formula  space group  system  method  remark  calculated band gap Eg [eV]  measured
Co2Ni3Si10  I4/mmm, #139  ε_biax = -4.5% in the (001) plane, all other strains zero  DFT (r2SCAN)  -  0.00  -
GeBi2Te4  I-4m2  -  hybrid DFT (HSE06)  doubtful: the step to a band edge, which was taken from another method's bands, may not hold here  0.37  GeBi2Te4 (R-3m): band gap = 0.2 eV (0 K)